BaBiO6SrY (space group F-43m) was studied in r²SCAN, where its density equals 6.58 g/cm³.

Y2In3Ge (space group Pmm2) was studied in r²SCAN, where its density equals 6.67 g/cm³.

FeO6Sr2W (space group P-1) was studied in r²SCAN+U, where its density equals 6.71 g/cm³.

Within r²SCAN+rVV10, Au2CaGeSe4 (space group I222) is found to have a density of 6.63 g/cm³.

Within r²SCAN, Er5Ir4Si10 (space group P4/mbm) is found to have a density of 9.43 g/cm³.

Within r²SCAN, AlGa8Zn5 (space group I-4) is found to have a density of 6.26 g/cm³.

Within r²SCAN, CaYCuTeS2 (space group Cmcm) is found to have a density of 4.34 g/cm³.

Al2FeS4 (space group Fd-3m) was studied in r²SCAN, where its density equals 3.14 g/cm³.